DFT results

Within r2SCAN+rVV10, a single Sn adatom at a close-packed step of W(110) (remark: the slab's magnetism may be an artefact) is found to have a closest W contact distance at the base of the step of 2.83 Å, a Bader charge at the step's foot of -0.12 e and a Hirshfeld spin moment, absolute value, at the step's foot of 0.00 μB. Cl on O's site next to Si on Al's site in alpha-Al2O3 [R-3c] (in its lowest form at each charge) was studied in HSE06 (remark: the pair may not be bound; its two charges lie on unlike sites or axes; not checked against measurements), where its (2+/0) transition level above the valence band equals 6.11 eV, its d(E$_{T}$ − E$_{V}$)/dp, +2/0 level equals 27 meV/GPa and its pressure derivative of the (+2/0) level depth below the conduction-band minimum equals 24 meV/GPa. Within r2SCAN+rVV10, an α-In2Se3-type monolayer of GaInSe2Te (Se-Ga-Te-In-Se from the bottom) (relaxed from a polar start, fourfold metal below and sixfold above) (remark: another form is lower than the polar one) is found to have an in-plane lattice parameter a of 4.000 Å. Within GGA-PBEsol, interstitial F at the Σ3 (111)[1-10] symmetric tilt grain boundary in diamond-cubic Si (charge state q = +1, one solute per 1.16 nm² of boundary) (remark: not checked against measurements; no finite-size charge correction) is found to have a min E$_{seg}$ vs. interstitial solute in bulk Si (E$_{seg}$ < 0: segregation favored) of -0.05 eV. Within RPBE//r2SCAN+rVV10, the reaction PH* → P* + H* (decomposition of an adsorbed fragment; the group's H moves to a surface Ge atom that is bonded to its site) bridging neighbouring atoms of two dimers in one row (Ge and Ge) on otherwise clean Ge(001)-2×1 (2.56 nm² cell) (remark: r2SCAN+rVV10 missed its lab check on barriers; other bonds change too; the forward barrier counts from a state in which a bond has already changed; the surface rearranged as it relaxed) is found to have a forward barrier from the beginning of the reaction path of 1.34 eV and a reverse barrier of 0.74 eV. The reaction Ga-O + H2 → Ga-H + H-O of one molecule with one Ga-O bond in amorphous Ga2O3 (at one 1.84 Å bond picked as typical, with the attacked Ga bonded to 5 O, and the leaving O to 3 Ga at angles of 99° and 129° to the bond) was studied in r2SCAN+rVV10 (remark: a learned potential made the glass; other bonds change too; reducing the cations instead may be far more favourable; the attacked bond doesn't fully break), where its zero-point correction to E$_{TS}$, with the free gas and the empty glass as reference equals 0.12 eV. Within r2SCAN+rVV10, the reaction O-SiH2Me* + O → O-SiH2(CH2)* + OH (hydrogen abstraction by a radical; following O-H* + SiH3Me → O-SiH2Me* + H2; the grafted Si is bonded to one O of the surface) on low-cristobalite SiO$_{2}$(101) carrying 4.9 single (Q³) SiOH groups per 100 Å² (1.63 nm² supercell) (remark: not checked against measurements) is found to have a ΔE from infinitely separated reactants to infinitely separated products of -0.18 eV. A C atom (bonded to 3 H and Si; one of 2 alike) of intact adsorbed SiMe2Cl2 on TiN(100) (clean surface) (coverage = 0.86/nm2) was studied in r2SCAN ΔSCF on r2SCAN+rVV10 geometries (remark: not checked against measurements; partly dissociated, with a bond stretched by over 18%; at best metastable, as a reacted form is lower), where its core-level C 1s binding-energy shift (relative to C bonded to 3 H and Si in gaseous SiMe2Cl2, after adding the adsorbate-free surface's work function) equals -2.73 eV, its initial-state part of the C 1s shift (relative to C bonded to 3 H and Si in gaseous SiMe2Cl2, after adding the adsorbate-free surface's work function) equals -0.66 eV and its final-state (screening) part of the C 1s shift (relative to C bonded to 3 H and Si in gaseous SiMe2Cl2, after adding the adsorbate-free surface's work function) equals -2.07 eV. An O atom (bonded to 2 In and 2 Zn at 1.95 to 2.27 Å) in amorphous indium gallium zinc oxide with an atomic ratio of In:Ga:Zn = 1:3:6 (defect-free quenched configuration #6) was studied in LAK on r2SCAN geometries (remark: such values missed their lab check; a learned potential made the glass), where its electric quadrupole coupling constant C_Q of the O-17 nucleus equals -2.32 MHz. Within harmonic transition-state theory on rev-vdW-DF2, the decomposition of surface-bound SiH$_{4}$ to surface-bound SiH$_{3}$ and H on Si-terminated PtSi(011) (b < a < c) bearing an Pt precoverage of 17.7 per nm² (surface cell area 1.58 nm²) (remark: this method missed its lab check on clean surfaces' barriers; an adsorbed state may be short-lived; it may split as it lands; the saddle has no imaginary mode on a rigid slab) is found to have a lg(k$_{fwd}$/s⁻¹) at 200 °C of 11.1, a lg(k$_{fwd}$/s⁻¹) at 300 °C of 11.2 and a lg(k$_{fwd}$/s⁻¹) at 400 °C of 11.3. Within r²SCAN, BP (F-43m) with Ge on 1.56% of the P sites (6.7×10²⁰ cm⁻³) (periodic array of neutral dopants, at the undoped r2SCAN lattice, no spin-orbit coupling) (remark: not checked against measurements) is found to have a Fermi level position below the valence band maximum of the undoped host at the same hole concentration with a jellium background of 0.229 eV. An O atom (neighbours Ga at 2.01 Å (which has 5 O), Ga at 2.02 Å (5 O), In at 2.22 Å (6 O), In at 2.25 Å (4 O); 4.38 Å from the defect) at an O vacancy holding one H (charge 0; as H on metal; the missing O was bonded to 1 In and 2 Ga; nearest metals In at 2.1 Å, Ga at 2.1 Å, Ga at 2.2 Å, Ga at 3.1 Å and In at 3.4 Å) in a-InGaO (In:Ga = 1:1) was studied in r²SCAN (remark: not checked against measurements; a learned potential made the glass; this form is never the stable one in HSE06), where its Fermi contact coupling A$_{iso}$ of ¹⁷O equals -42.1 MHz, its ¹⁷O hyperfine coupling A$_{xx}$ (smallest-magnitude principal value) equals -31.5 MHz, its ¹⁷O hyperfine coupling A$_{yy}$ (intermediate-magnitude principal value) equals -31.7 MHz and its largest-magnitude ¹⁷O A-tensor principal component equals -63.2 MHz. Within PBE0-D3(BJ)//ωB97X-D3(BJ), the gas-phase ligand exchange Ru(CH3)Cp(CO)2 + AlCl3 → Ru(CH3)Cl(CO)2 + AlCpCl2 (remark: not checked against measurements; a lower saddle may exist) is found to have a singlet TS enthalpy at 298 K with respect to the isolated reactants (step 1 of 2) of 46.1 kJ mol⁻¹. Within r2SCAN+rVV10, the reaction Hf(py)* + pyridine(g) → Hf(py)2* (py = pyridine) at a top Hf atom (originally bonded to 6 F) on a-HfOF$_{2}$ (1.39 nm² surface cell) (remark: not checked against measurements; a state may be metastable; one site of one small amorphous model) is found to have a ΔE of ligand uptake of -1.86 eV. the (21$\bar{3}$1) twin boundary in hcp Ru with Ag solute (solute on the most highly compressed Ru site, 0.93 nm² of boundary per solute atom) was studied in r²SCAN (remark: this method missed its lab check), where its segregation energy ΔE$_{seg}$ from a bulk Ru substitutional site (negative if bound) equals -0.15 eV. A surface O atom (bonded to In, and to Ta of the adsorbate; 0.3 Å above the adsorbate-free surface's top heavy atom) beside the adsorbed product of the step O-H* + Ta(NMe2)5 → O-Ta(NMe2)4* + HNMe2 on OH-terminated bixbyite In$_{2}$O$_{3}$(111) with a bridging OH density of 3.4 nm⁻² (coverage = 0.56/nm2) was studied in HSE06 ΔSCF on r2SCAN+rVV10 geometries (remark: its lab check passed, but had no case like this; the product may have lower forms), where its O 1s core-level binding energy (CLBE, from the surface's pre-adsorption vacuum level, aligned to one measured peak) equals 534.39 eV and its XPS chemical shift of O 1s from the substrate component equals 0.56 eV. interstitial oxygen close to the interface between Al$_{2}$O$_{3}$ and GaN(0001) (2.2 Å into the GaN from interface 1, the Ga face, (0001), of GaN against Al2O3, bonded to 4 Ga at charge +2, bonded to 3 Ga at charge -2) was studied in TASK (remark: one site in one model; includes a wider rearrangement of the stack; the defect moves or rebonds away from this site; its depth differs with its charge; the same calculation in HSE06 missed its lab check), where its E(+2/+1) − E$_{V}$, with E$_{V}$ of GaN equals 0.58 eV and its E(+1/0) − E$_{V}$, with E$_{V}$ of GaN equals 1.58 eV. Within ωB97M-V/SMD//B3LYP-D4, the first intermediate in the aqueous cleavage of the Si-Si bond of SiH(OSiH3)(SiH3)-SiH3 (a cluster model of silicon's native oxide) by OH⁻ with N(CH3)4⁺ (3 further explicit waters, etchant at 1 mol/L, its parts already together, associative path; at this point: adduct) is found to have a WBI(Si–Si_leaving) of 0.94, a central Si atomic charge (IAO) of 0.71 e and a leaving Si atom charge (IAO) of 0.32 e. the NiCl$_{2}$/Ni(111) adsorption system was studied in rev-vdW-DF2, where its shortest adsorbate-surface Ni-Ni bond length equals 2.31 Å, its smallest bond length between Cl of the adsorbate and Ni of the surface equals 2.27 Å and its longest Ni-Cl bond length in the adsorbate equals 2.18 Å. Within harmonic transition-state theory on RPBE//rev-vdW-DF2, the reaction MoHCp(CO)3* → MoHCp(CO)2* + CO* on Mo(110) precovered with 11.4 O per nm² (surface cell area 1.75 nm²) (remark: a bond is so stretched that an adsorbate may be little more than its pieces; it may split as it lands; the layer has a lower arrangement that the search missed; may be too fast, as any rise to the separated fragments isn't counted) is found to have a lg(k$_{fwd}$/s⁻¹) at 200 °C of 7.5, a lg(k$_{fwd}$/s⁻¹) at 300 °C of 8.3 and a lg(k$_{fwd}$/s⁻¹) at 400 °C of 9.0. Within r2SCAN+rVV10, the reaction Ti-O + H2S → Ti-SH + H-O of one molecule with one Ti-O bond in TiO$_{2}$ (amorphous) (product, from one representative scissile bond (2.17 Å) with the attacked Ti centre bound to 6 O and the leaving-group O bound to 3 Ti at 102° and 112° to the scissile bond) (remark: a learned potential made the glass; other bonds change too; the attacked bond doesn't fully break) is found to have a separation between the Ti under attack and the departing O of 2.21 Å, a distance between the attacked Ti and the S of the molecule of 2.71 Å, a S–H distance (S from the molecule, H the transferred atom) of 3.60 Å and a r(leaving O···transferred H) of 1.01 Å. Within r2SCAN on r2SCAN+rVV10 geometries, a Hf atom (bonded to 4 Cl, and to 3 O of the surface) of intact adsorbed HfCl4 on hydroxylated monoclinic HfO2(001), with 7.6 bridging OH per nm² (coverage 0.95 per nm²) (remark: partly dissociated, with a bond stretched by over 18%) is found to have a Q$_{Bader}$ of Hf (ground state) of 2.50 e, a q$_{Bader}$(Hf) with the core hole (hole charge included) of 2.53 e and a ΔN$_{Bader}$ of the adsorbate (core-hole state minus ground state, overestimates charge transfer) of 0.36. the gas-phase conversion of CuCl to Cu(CH$_{3}$CH$_{2}$O) via protonolysis by CH$_{3}$CH$_{2}$OH with release of HCl was studied in collision-limit rate theory on r2SCAN-D4//ωB97X-D3(BJ) (remark: the same calculation in ωB97M-V missed its lab check on rates; no saddle was found, and the real rate may be far lower; the pair may be trapped as a complex), where its common logarithm of an upper bound on the second-order rate coefficient in cm³ molecule⁻¹ s⁻¹ at 100 °C in the infinite-pressure limit equals -24.6, its common logarithm of an upper bound on the second-order rate coefficient in cm³ molecule⁻¹ s⁻¹ at 200 °C in the infinite-pressure limit equals -21.4, its common logarithm of an upper bound on the second-order rate coefficient in cm³ molecule⁻¹ s⁻¹ at 300 °C in the infinite-pressure limit equals -19.3 and its common logarithm of an upper bound on the second-order rate coefficient in cm³ molecule⁻¹ s⁻¹ at 400 °C in the infinite-pressure limit equals -17.8. Sb incorporated on the W sublattice in WC [P$\bar{6}$m2] (Δμ$_{i}$ ≤ 0 and vacancy E$_{f}$ ≥ 0 as the only bounds on the rich limits, no limits from other compounds) was studied in r²SCAN (remark: not checked against measurements), where its Sb impurity formation energy in the W-rich limit, referenced to bulk Sb equals 6.38 eV and its Sb impurity formation energy in the C-rich limit, referenced to bulk Sb equals 5.92 eV.